1. Ti2Ir [I4/mmm, No. 139], (100) face, 4.6 Å film: mBEEF (remark: doubtful: it includes the strain energy of another functional's geometry) γ_surf 2.92 J/m^2
2. ZrCo2Ni4 [I4/mmm, No. 139], (101) face, 11.0 Å film: HISS (remark: doubtful: it includes the strain energy of another functional's geometry) γ_surf 1.20 J/m^2